Simulation summary

Formula; System; Method; Remark; S 2p3/2 CLS relative to S coordinated to 2 H in an isolated H2S molecule [eV]
silanol-terminated SiO2 (α-cristobalite, (101) face) with 4.9 single ≡Si–OH sites per nm²; "S atom (in FeHS; bonded to H and Fe; accepting an H bond from O) of the adsorbed product of the step O-Fe(C5H5)* + H2S → O-Fe(SH)* + CpH (earlier: FeCp2 binds at O-H and loses Cp as CpH), areal coverage of 0.61 per square nanometer"; PBEsol ΔSCF on r2SCAN+rVV10 geometries; "not checked against measurements; the product may have lower forms; less sure, as electrons probably drifted into a level that the hole pulls down"; -2.02